Within GGA-PBEsol, a Ca₂Pd₂Ge(100) slab (Fdd2) (thickness t = 4.9 Å) is found to have a near-Fermi-level density of states (DOS, window half-width ≈ 0.2 eV) of 0.848 states/eV per atom. Within optB88-vdW, an AuCu3-type LaPd₃(111) slab (thickness t = 7.2 Å) is found to have a near-Fermi-level density of states (DOS, window half-width ≈ 0.2 eV) of 0.459 states/eV per atom. a TaRuO₄(100) slab (Cmmm) (thickness t = 12.8 Å) was studied in LDA, where its near-Fermi-level density of states (DOS, window half-width ≈ 0.2 eV) equals 0.664 states/eV per atom. Within GGA-PBEsol, Ni₃Sn₄ (C2/m) is found to have a near-Fermi-level density of states (DOS, window half-width ≈ 0.2 eV) of 0.403 states/eV per atom. a CoPd(110) slab (Pmmm) (thickness t = 4.2 Å) was studied in r²SCAN, where its near-Fermi-level density of states (DOS, window half-width ≈ 0.2 eV) equals 0.765 states/eV per atom, its degree of spin polarisation around E_F equals -56.87 % and its highest spin magnetic moment among all atomic sites equals 2.191 μ_B. an Al₂Cu(110) slab (Pmmm) (thickness t = 8.7 Å) was studied in PBE+D3(BJ), where its near-Fermi-level density of states (DOS, window half-width ≈ 0.2 eV) equals 0.412 states/eV per atom. Within GGA-PBEsol, an Ir₄Pt(110) slab (I4/m) (thickness t = 8.6 Å) is found to have a near-Fermi-level density of states (DOS, window half-width ≈ 0.2 eV) of 1.177 states/eV per atom. Within LDA+SOC, a 2D form of HfSeTe (P3m1) (2 monolayers) is found to have a near-Fermi-level density of states (DOS, window half-width ≈ 0.2 eV) of 0.240 states/eV per atom. Within vdW-DF-cx, a PtNi₂(001) slab (P2/m) (thickness t = 6.3 Å) is found to have a near-Fermi-level density of states (DOS, window half-width ≈ 0.2 eV) of 1.732 states/eV per atom, a degree of spin polarisation around E_F of -74.15 % and a highest spin magnetic moment among all atomic sites of 0.848 μ_B. Within GGA-PBE, a MoFePt₂(110) slab (P4/mmm) (thickness t = 3.8 Å) is found to have a near-Fermi-level density of states (DOS, window half-width ≈ 0.2 eV) of 0.847 states/eV per atom and a highest spin magnetic moment among all atomic sites of 3.094 μ_B. a TaWC₂(010) slab (C2/m) (thickness t = 7.8 Å) was studied in GGA-PBE, where its near-Fermi-level density of states (DOS, window half-width ≈ 0.2 eV) equals 0.443 states/eV per atom. Within LDA, a fcc aluminium(111) slab (thickness t = 9.3 Å) is found to have a near-Fermi-level density of states (DOS, window half-width ≈ 0.2 eV) of 0.487 states/eV per atom. Within r²SCAN, the (11-20) surface of AlZr (P-6m2) (7.7 Å film) is found to have a near-Fermi-level density of states (DOS, window half-width ≈ 0.2 eV) of 0.719 states/eV per atom. Within RPBE, vanadium(IV) oxide(R) is found to have a near-Fermi-level density of states (DOS, window half-width ≈ 0.2 eV) of 0.508 states/eV per atom, a degree of spin polarisation around E_F of 98.61 % and a highest spin magnetic moment among all atomic sites of 1.060 μ_B. Within WC, the (100) surface of TiNbO4 (I-4m2) (5.9 Å film) is found to have a near-Fermi-level density of states (DOS, window half-width ≈ 0.2 eV) of 0.360 states/eV per atom, a degree of spin polarisation around E_F of 22.26 % and a highest spin magnetic moment among all atomic sites of 0.315 μ_B. Within r²SCAN, a Lu₂AlGaB₈(010) slab (Amm2) (thickness t = 13.8 Å) is found to have a near-Fermi-level density of states (DOS, window half-width ≈ 0.2 eV) of 0.254 states/eV per atom.